DFT results

Formula; Case; Theory; Remark; ω_harm [1/cm]; Harmonic wavenumber with deuterium substituted for hydrogen [1/cm]
low-cristobalite SiO2(101) (single-silanol coverage: 4.9 nm⁻²); "band of the Si-O stretch of O bonded to Hf and Si (mixed with the Hf-O stretch of O bonded to Hf and Si; one mode per cell) at the reacting site before the step Hf-O-H* + SiH(NMe2)3 → Hf-O-SiH(NMe2)2* + HNMe2 (earlier: HfCl4 binds at O-H and loses Cl as HCl, then H2O replaces the grafted group's Cl with OH, releasing HCl (three times)), 1.6 nm² cell"; r²SCAN+rVV10; such values missed their lab check in r2SCAN+rVV10; 1051; 1046